NiAs-type ScTe (space group P63/mmc), Cd substituting for Sc, 1 in 24 | PBEsol | average DOS within approximately ±0.4 eV of the Fermi level: 0.755 states/eV per atom
tetragonal Al4Zn4Mg5 (space group I4/m, #87) | r2SCAN | average DOS within approximately ±0.4 eV of the Fermi level: 0.350 states/eV per atom
monoclinic NiFe5Hf6 (space group C2/m, #12), point defect Os_Fe (site 2 of 3), 1 in 10 | EV93 | average DOS within approximately ±0.4 eV of the Fermi level: 0.631 states/eV per atom
orthorhombic ZnZr2Si (space group Amm2, #38), neutral point defect V_Zr (next to 3 Si and 4 Zn), 28-atom cell | HISS | average DOS within approximately ±0.4 eV of the Fermi level: 0.468 states/eV per atom
Mg2Cu3P (space group P63/mmc), As substituting for P, 1 in 6 | r2SCAN | average DOS within approximately ±0.4 eV of the Fermi level: 0.207 states/eV per atom
HfMoN2 (space group P312), In substituting for Mo (site 3 of 3), 1 in 9 | HSE06 | average DOS within approximately ±0.4 eV of the Fermi level: 0.250 states/eV per atom
monoclinic Pd2Co6Fe (space group C2/m, #12) | PBEsol | average DOS within approximately ±0.4 eV of the Fermi level: 0.981 states/eV per atom | spin polarisation of the electronic states near the Fermi level: -60.07 % | maximum local spin moment: 2.697 Bohr magnetons
orthorhombic Al5Cu2NiIr2 (space group Amm2, #38), point defect Cd_Al (next to 6 Al, 6 Cu and 2 Ni), 1 in 20 | TM | average DOS within approximately ±0.4 eV of the Fermi level: 0.277 states/eV per atom
NbSi2C3 (space group Cm), N substituting for C (next to 2 Nb and 2 Si), 1 in 15 | r2SCAN | average DOS within approximately ±0.4 eV of the Fermi level: 0.317 states/eV per atom
kotulskite (PdTe) (space group P63/mmc), P substituting for Te, 1 in 16 | MGGAC | average DOS within approximately ±0.4 eV of the Fermi level: 0.510 states/eV per atom
hexagonal IrMgGe (space group P-62m, #189), point defect In_Ge (next to 3 Ir and 6 Mg), 1 in 9 | LDA | average DOS within approximately ±0.4 eV of the Fermi level: 0.333 states/eV per atom
TaRuCoPt (space group Pmmm), Rh substituting for Co, 1 in 8 | HSE06 | average DOS within approximately ±0.4 eV of the Fermi level: 0.297 states/eV per atom
monoclinic Mo2WTaN4 (space group C2, #5) | HSEsol | average DOS within approximately ±0.4 eV of the Fermi level: 0.422 states/eV per atom
trigonal V2Mo2S7Te (space group P3m1, #156), neutral point defect Te_S (site 6 of 7), 36-atom cell | HSE06+D3(BJ) (remark: doubtful) | average DOS within approximately ±0.4 eV of the Fermi level: 0.072 states/eV per atom
hexagonal Zn5Ag (space group P-62m, #189), neutral point defect V_Zn (next to 2 Ag and 10 Zn), 36-atom cell | r2SCAN+rVV10 | average DOS within approximately ±0.4 eV of the Fermi level: 0.188 states/eV per atom
tetragonal Al2HfSc9 (space group P4/mmm, #123), neutral point defect Sc_Al, 24-atom cell | PBEsol | average DOS within approximately ±0.4 eV of the Fermi level: 1.352 states/eV per atom
tetragonal Y2Mg3 (space group P4/mmm, #123) | r2SCAN+SOC | average DOS within approximately ±0.4 eV of the Fermi level: 0.775 states/eV per atom
tetragonal ordered Ta0.875Nb0.125 (space group I4/mmm, #139), point defect Zr_Ta (site 1 of 3), 3.57% Zr | HSE06 | average DOS within approximately ±0.4 eV of the Fermi level: 1.119 states/eV per atom
trigonal VHf2CN2 (space group P3m1, #156), point defect Zr_Hf (next to 6 N), 1 in 8 | BEEF-vdW (remark: doubtful: the cells may differ in a second way, such as a distortion that only some of them made, so their differences needn't come from the stated change) | average DOS within approximately ±0.4 eV of the Fermi level: 0.386 states/eV per atom
tetragonal Ba4GeP (space group P4/mmm, #123), neutral point defect V_Ba, 24-atom cell | r2SCAN+SOC (remark: doubtful: the average over energy may be far from the value at the Fermi level itself, and can even change the other way) | average DOS within approximately ±0.4 eV of the Fermi level: 0.490 states/eV per atom
Pt3Al (space group I4/mcm), W substituting for Pt (site 1 of 2), 4.17% W | HSE06 | average DOS within approximately ±0.4 eV of the Fermi level: 0.362 states/eV per atom
SrTiVO5 (space group C2/c) | HSE06 | average DOS within approximately ±0.4 eV of the Fermi level: 0.000 states/eV per atom
tetragonal CoLaC (space group P42/mmc, #131) | optB86b-vdW | average DOS within approximately ±0.4 eV of the Fermi level: 0.737 states/eV per atom
Mg5AgZn2 (space group Fmmm), Cu substituting for Zn, 1 in 8 | r2SCAN+SOC | average DOS within approximately ±0.4 eV of the Fermi level: 0.293 states/eV per atom